| crystal | system | method | remark | binding energy Eb referenced to an isolated F atom, positive for a bound state, for the Fermi level at the valence band maximum of amorphous InGaZnO4 [eV] | F binding energy with EF at midgap of a-InGaZnO4 (free-atom reference, positive = bound) [eV] | fluorine binding energy (positive when bound, relative to the free atom) for EF at the bottom of the conduction band of amorphous InGaZnO4 [eV] |
|---|---|---|---|---|---|---|
| W_Ga with added F near the a-Al2O3/a-InGaZnO4 interface | 6.7 Å into the a-InGaZnO4 from interface 1 | r²SCAN | one site in one model; includes a wider rearrangement of the stack; not checked against measurements | 2.69 | 3.44 | 4.20 |